We ran DFT (r2SCAN) on a (101̄0)-oriented Nb₃WOs surface in R3̄m, no. 166 and found that its workfunction is 3.9 eV.
When a (201)-oriented UHf₃C₄ surface in Pmmm, no. 47 is calculated with DFT (r2SCAN), the workfunction is 3.1 eV.
When a (102)-oriented LiFe₂Ir₄Ga surface in I4₁/amd, no. 141 is calculated with DFT (r2SCAN), the workfunction is 4.7 eV.
We ran DFT (r2SCAN) on a (113)-oriented TiPt₆Zn surface in P4/mmm, no. 123 and found that its workfunction is 5.1 eV.
When a (111)-oriented Rh₂TiSn surface in I4/mmm, no. 139 is calculated with DFT (PBEsol), the workfunction is 4.3 eV.
When a (0001)-oriented Li₁₂Zr₂₆N₃₉ surface in P3̄, no. 147 is calculated with DFT (r2SCAN), the workfunction is 3.9 eV.
When a (100)-oriented γ-Co₂Zn₁₁ surface is calculated with DFT (r2SCAN), the workfunction is 4.4 eV.
We ran r2SCAN+rVV10 on a (111)-oriented TiZnGa₂ surface in P4/mmm, no. 123 and found that its workfunction is 4.6 eV.
We ran DFT (r2SCAN) on a (111)-oriented ZrNiSi₂ surface in P4/nmm, no. 129 and found that its workfunction is 4.4 eV.
We ran DFT (r2SCAN) on a (423̄)-oriented Zr₁₀C₉ surface in C2/c, no. 15 and found that its workfunction is 3.6 eV.
When a (0001)-oriented Ag₂Ta₆N₅ surface in P3̄m1, no. 164 is calculated with DFT (LDA), the workfunction is 4.7 eV.
We ran DFT (r2SCAN) on a (011̄2)-oriented Hf₂C surface in P3̄m1, no. 164 and found that its workfunction is 3.4 eV.
We ran DFT (r2SCAN) on the (103) surface of LaNi2SbP in P4/nmm (no spin) and found that its workfunction is 4.0 eV.
When a (130)-oriented Ti₅O₄ surface in I4/m, no. 87 is calculated with DFT (r2SCAN), the workfunction is 2.6 eV.
When a (001)-oriented MgTaN₂ surface in I4₁/amd, no. 141 is calculated with r2SCAN+rVV10, the workfunction is 2.7 eV.
When a (112̄0)-oriented Pt₂In₃ surface in P3̄m1, no. 164 is calculated with DFT (r2SCAN), the workfunction is 4.5 eV.